DFT results

## gaseous VF4, name: vanadium tetrafluoride
ωB97M-V//ωB97X-D3(BJ) results
remark: not checked against measurements
anion vertical detachment energy: 4.06 eV

## Mo(110), with half a layer of O in threefold hollows (2×1), C atom (bonded to H, 2 C and Ru; one of 4 alike) of intact adsorbed tricarbonyl(1,3-cyclohexadiene)ruthenium, coverage 0.89 per nm²
RPBE ΔSCF on r2SCAN+rVV10 geometries results
remark: not checked against measurements; at best metastable, as a reacted form is lower
core-level C 1s binding-energy shift (relative to C bonded to H, 2 C and Ru in gaseous Ru(chd)(CO)3, 1.41, 1.43 and 2.19 Å from its heavy neighbours, after adding the adsorbate-free surface's work function): -1.37 eV

## stack of HfO2 (monoclinic, (010) orientation) between TiN(001) electrodes with its oxygen content raised by 7.5 atoms/nm², O atom (bonded to 2 Ti at 1.73 to 2.19 Å and 1 Hf at 2.10 Å; 3.0 Å from the defect's centre; 2.1 Å into the monoclinic HfO2(010) from the electrode's outer plane) at Al on Hf's site (3.4 Å into the monoclinic HfO2(010) from the electrode's outer plane) in a stack
PBEsol ΔSCF on r2SCAN geometries results
remark: atoms' shifts narrowly missed their lab check; one small model of the interface; the oxide's binding energies are probably too high
core-level O 1s binding energy (from the Fermi level, calibrated to one measured line): 529.94 eV

## BN (F-43m), interstitial O, charge +1, 1 unpaired electron, no free-carrier scattering, 1e20 defects/cm³
PBEsol (partly with r2SCAN force constants) + T-matrix and Boltzmann transport results
remark: the same calculation in r2SCAN missed its lab check on dopants that give free carriers; the defect's scattering is probably a little low; leaves out scattering by the defect's spin or reorientation; from a small supercell, whose images affect the defect strongly
lattice thermal conductivity at 300 K (free paths limited by boundaries to 20 nm): 57.6 W/(m K)
lattice thermal conductivity at 300 K (free paths limited by boundaries to 100 nm): 141 W/(m K)
lattice thermal conductivity at 300 K (free paths limited by boundaries to 1000 nm): 270 W/(m K)

## amorphous In-Ga-Zn oxide (In:Ga:Zn = 2:3:1), Ga atom (neighbours O at 1.96, 1.97, 2.00 and 2.04 Å; H at 1.63 and 1.78 Å; nearest metal Ga at 2.93 Å; 1.63 Å from the defect) at an O vacancy holding two H (charge 0; as two H on metals; the missing O was bonded to 1 In and 2 Ga; nearest metals Ga at 1.8 Å, In at 2.1 Å, Ga at 2.5 Å, Zn at 3.3 Å and Ga at 3.4 Å)
LAK on r2SCAN geometries results
remark: such values missed their lab check; a learned potential made the glass
quadrupole coupling C_Q of ⁷¹Ga: -15.4 MHz
field-gradient asymmetry η: 0.66

## In-Ga-Zn oxide (amorphous, 1:1:2 metal atomic ratio), O vacancy (charge +1; the missing O was bonded to 1 In, 1 Ga and 2 Zn; nearest metals In at 1.8 Å, Zn at 2.4 Å, Zn at 2.4 Å, Ga at 2.7 Å and Zn at 3.4 Å)
DFT-r2SCAN results
remark: not checked against measurements; a learned potential made the glass; this form is never the stable one in HSE06
standard deviation of the whole ESR pattern from In, Ga and H hyperfine splittings: 466.7 mT
standard deviation of the whole ESR pattern from In, Ga and H hyperfine splittings (without the nucleus that adds most): 3.0 mT
participation ratio of the spin (as a share of a cell of about 160 atoms): 0.035

## gas-phase dissociative ionization e⁻ + tBuCOOH → tBu + HOCO⁺ + 2 e⁻, parent molecule: pivalic acid
ωB97M-V//ωB97X-D3(BJ) results
thermochemical threshold energy at 0 K: 11.82 eV

## amorphous HfO2 with 6.7×10¹⁴ OH/cm², full inhibitor layer of chlorotrimethylsilane (bound by SiMe3Cl + H* → SiC3H9* + HCl), in-plane cell area 1.19 nm², areal density of 2.5 molecules/nm²
r2SCAN+rVV10 results
remark: one patch of a glass that a learned potential made
mean length of the Si-O bonds to the surface: 1.66 Å
mean Bader charge of a molecule's largest adsorbed fragment: 0.84 e
change in the cell's dipole moment from the uninhibited surface (positive if its positive end points outward): 0.15 e Å

## diamond cubic Si (Fd-3m), Al on Si's site next to Zn on Si's site, charge -1, atom: Si with 1 Zn at 2.32 Å and 3 Si at 2.33 to 2.37 Å, 2.3 Å from the defect
PBEsol ΔSCF on r2SCAN geometries results
remark: such values missed their lab check; one k-point can split like atoms by about 0.3 eV; the frozen core may make Si's shifts 10 to 20% too large
core-level Si 2p binding-energy shift (relative to the perfect crystal): -0.78 eV

## gas-phase ion-pair formation e⁻ + AlH(OMe) → Al(OMe)⁺ + H⁻ + e⁻
PBE0-D3(BJ)//ωB97X-D3(BJ) results
remark: not checked against measurements
thermochemical threshold energy at 0 K: 9.56 eV

## polar orthorhombic (Pca21) ZrO2 with Sc on 6.25% of the cation sites and compensating vacancies on 1.56% of the O sites, (001) film at +2% biaxial strain, one quasi-random Zr30Sc2O63 cell, uniform polarization reversal through the tetragonal structure
r2SCAN+rVV10 results
remark: the tetragonal structure is no minimum here, so the path may pass by others
volume per cation site (at the transition state): 34.87 Å³
computed band gap (at the transition state): 4.20 eV

## beta-Si3N4, Cr_Si defect, charge -2, spin 2, about Cs symmetry, nucleus: Cr with 4 N at 1.94 to 2.00 Å, part of the defect and with the most spin
DFT-HSE06 results
remark: transition-metal guests' couplings missed their lab check; the orbital term is left out, and may be large
isotropic ⁵³Cr hyperfine coupling a: 22.9 MHz
axial ⁵³Cr hyperfine coupling b (A∥ = a + 2b): 5.19 MHz

## glassy InGaZnO4, O atom (bonded to 2 Ga and 2 Zn; to 1 In, 1 Ga and 1 Zn without the defect; 3.38 Å from the defect) at interstitial H (charge -1; as a hydroxyl; nearest metals Zn at 2.4 Å, Zn at 2.4 Å, Zn at 2.5 Å, In at 2.7 Å and Ga at 2.8 Å)
DFT-r2SCAN results
remark: such values missed their lab check; a learned potential made the glass; metals trap two of the electrons, and in HSE06 such forms are almost never as stable as charge +1; includes a lasting rearrangement of the glass
quadrupole coupling C_Q of ¹⁷O: -4.28 MHz
field-gradient asymmetry η: 0.43

## Si dangling bond (backed by three Si) near the interface of SiO2 on Si(001) under 1.5% biaxial tension, 0.9 Å on the silicon side of interface no. 2
HISS results
remark: one site in one model; the same calculation in HSE06 failed its lab check
effective correlation energy U (charge 0): 1.31 eV

## a-Al2O3 surface at a coverage of 7.2 OH/nm², band of the bend of OH bonded to two Al (the 3rd highest in wavenumber of 6 such; one mode per cell), 1.1 nm² surface cell
r2SCAN+rVV10 results
remark: such values missed their lab check in r2SCAN+rVV10; one small patch, and a learned potential made the glass
harmonic wavenumber: 992 cm-1
harmonic wavenumber with D in place of H: 750 cm-1

## AlCl3I on Al-terminated Al3Ti(110)
optB88-vdW//rev-vdW-DF2 results
remark: the same calculation in rev-vdW-DF2 missed its lab check; some starts fell apart, so it may be short-lived
formation energy (against Al(s), HCl(g), HI(g) and H2(g)): -6.24 eV

## a-SiO2 surface, OH coverage 4.1 nm⁻², reaction OH* + EtSH → SEt* + H2O (surface group's replacement), 1.45 nm² supercell
transition-state theory on rev-vdW-DF2//r2SCAN+rVV10 results
remark: not checked against measurements; one patch of a glass that a learned potential made
log10 of the rate of crossing the barrier in s⁻¹ (from the gas at 1 Torr, per free site, 100 °C): -13.5
log10 of the rate of crossing the barrier in s⁻¹ (from the gas at 1 Torr, per free site, 200 °C): -10.6
log10 of the rate of crossing the barrier in s⁻¹ (from the gas at 1 Torr, per free site, 300 °C): -8.7
log10 of the rate of crossing the barrier in s⁻¹ (from the gas at 1 Torr, per free site, 400 °C): -7.3
log10 of the rate constant of crossing the barrier in s⁻¹ (from the adsorbed state, 100 °C): -11.2
log10 of the rate constant of crossing the barrier in s⁻¹ (from the adsorbed state, 200 °C): -6.4

## Cl adatom on a bare IrO2(110) slab, coverage of 0.83 nm⁻²
r2SCAN+rVV10 results
remark: the thin slab distorts
net Bader charge on the adsorbate: -0.38 e
work function change on adsorption: 0.38 eV
magnitude of the adsorbate's Hirshfeld spin moment: 0.00 μB

## bare ruthenium(0001), reaction HfCp(NMe2)3 → Hf(C5H5)(NMe2)2* + NMe2* (HfCp(NMe2)3 = (cyclopentadienyl)tris(dimethylamido)hafnium) at a full inhibitor layer of hexanethiol (bound by HexSH → C6H13S* + ½ H2; 5.7 per nm²), 1.57 nm² surface unit cell, gas-phase pressure of 10 Pa
transition-state theory on r2SCAN+rVV10 results
remark: not checked against measurements; a structure isn't fully relaxed; a surface atom is drawn up, over an unknown barrier; from a constrained structure, not a true saddle; the final products' energy is unknown; the inhibitors move aside, over an unknown barrier; with estimated vibrations
log10 of the net rate per site in s⁻¹, ignoring competing reactions (150 °C): -87.3
log10 of the net rate per site in s⁻¹, ignoring competing reactions (250 °C): -72.0
log10 of the net rate per site in s⁻¹, ignoring competing reactions (350 °C): -61.5

## amorphous In-Ga-Zn oxide (In:Ga:Zn = 1:3:6), 84 O atoms, defect-free, quenched sample 3
DFT-r2SCAN results
remark: such values missed their lab check; a learned potential made the glass
mean size of the quadrupole coupling C_Q of ¹⁷O (over all): 3.78 MHz
mean size of the quadrupole coupling C_Q of ¹⁷O (over the 42 bonded to 3 metals): 4.85 MHz
mean size of the quadrupole coupling C_Q of ¹⁷O (over the 42 bonded to 4 metals): 2.72 MHz

## TiO2 with a rutile-type crystal structure, (111) epitaxial film at a biaxial misfit strain of +0.5%, C2/c phase
DD-PBE0 on r2SCAN+rVV10 geometries results
remark: not checked against measurements; its symmetry isn't settled
computed band gap: 3.01 eV

## β-Ga2O3, N_i defect, charge -1, on the O site with 3 Ga at 1.84 to 1.94 Å, atom: O with 1 N at 1.44 Å and 2 Ga at 1.98 Å, part of the defect
PBEsol ΔSCF on r2SCAN geometries results
remark: such values missed their lab check
core-level O 1s binding-energy shift (relative to the mean over O's sites in the perfect crystal): -0.23 eV

## anatase TiO2 supercell of 8 formula units with 1 Be substituting for Ti and 2 F for O, lowest-energy configuration found, zero stress, space group P1, axes of the ideal anatase cell with a ≤ b
PBEsol on r2SCAN+rVV10 geometries results
remark: not checked against measurements
mean Born effective charge of Ti along a: 6.21 e
mean Born effective charge of Ti along b: 5.74 e
mean Born effective charge of Ti along c: 5.35 e
mean Born effective charge of Be along a: 2.43 e
mean Born effective charge of Be along b: 2.15 e
mean Born effective charge of Be along c: 2.52 e

## TiN (Fm-3m), free-standing [110] nanowire (d = 0.49 nm), 6-atom Ti3N3 repeat unit
DFT-r2SCAN results
remark: not checked against measurements; magnetic here, unlike the bulk, perhaps spuriously
excess energy over the bulk crystal (0 K): 1.385 eV/atom
excess energy per nominal surface area (0 K): 2.88 J/m²

## MoSi2 (I4/mmm), slip by 1/2[1-11] on the (110) plane, cut at d = 2.25 Å, in-plane biaxial strain ε_∥ = +2% (tension positive)
PBEsol on r2SCAN geometries results
remark: not checked against measurements
unstable stacking fault energy (relaxed only along the normal): 2244 mJ/m²

## wurtzite AlN containing 16.7 at.% lanthanum relative to total cations, (0001) film, equibiaxial strain -2%, one SQS realization, cell contents Al40La8N48
r2SCAN+rVV10 results
mean Bader charge of Al: 2.49 e
mean Bader charge of La: 1.79 e
mean Bader charge of N: -2.37 e

## gas-phase dissociative ionization e⁻ + ZrMe(OMe) → ZrMe⁺ + OCH3 + 2 e⁻
ωB97M-V//ωB97X-D3(BJ) results
remark: not checked against measurements; a ground state's spin is unsure
thermochemical threshold energy at 0 K: 11.08 eV

## zinc-blende GaP (F-43m), Sb on Ga's site
r2SCAN with HSE06 band edges results
transition level above valence band (+2/+1): 0.92 eV
transition level below conduction band (+2/+1): 1.34 eV
transition level above valence band (+1/0): 1.36 eV
transition level below conduction band (+1/0): 0.90 eV
transition level above valence band (0/-1): 2.14 eV
transition level below conduction band (0/-1): 0.12 eV

## LuNi2Si2 (I4/mmm)
r2SCAN+SOC results
remark: not checked against measurements
Fermi surface area summed over both spins: 31.4 Å⁻²
mean Fermi velocity: 5.36 ×10⁵ m/s
density of states at the Fermi level: 0.634 states/(eV atom)

## extra Ru atom in organosilicate glass (SiCOH), CH2 bridge fraction 25%, charge state 0, averaged over cells
DD-PBE0 on r2SCAN geometries results
remark: not checked against measurements; the glass is a bond-switching model; an electronic state is unsure
barrier to migrate 10 Å from its lowest site: 1.74 eV

## In-Ga-Zn oxide (amorphous, 2:2:1 metal atomic ratio), O atom (bonded to 3 In; 2.62 Å from the defect) at interstitial H (charge -1; as H on metal; nearest metals In at 2.0 Å, Ga at 2.1 Å, In at 2.2 Å, Ga at 2.6 Å and Ga at 3.0 Å)
LAK on r2SCAN geometries results
remark: such values missed their lab check; a learned potential made the glass; usually not the lowest form at this charge
quadrupole coupling C_Q of ¹⁷O: 4.63 MHz

## all-amorphous HfO2-on-InGaZn4O7 stack, O atom (bonded to 3 Hf at 2.08 to 2.22 Å; 3.9 Å from the defect's centre; 1.7 Å into the amorphous HfO2 from the interface) at an O vacancy with 2 N in place of 2 O beside it (charge 0; 1.1 Å into the amorphous InGaZn4O7 from the interface) in a stack
PBEsol ΔSCF on HSE06 geometries results
remark: atoms' shifts narrowly missed their lab check; one small model of the interface; includes a wider rearrangement of the stack
core-level O 1s binding-energy shift (relative to the same atom without the defect): 0.02 eV
initial-state part of the O 1s shift (relative to the same atom without the defect): -0.03 eV
final-state (screening) part of the O 1s shift (relative to the same atom without the defect): 0.05 eV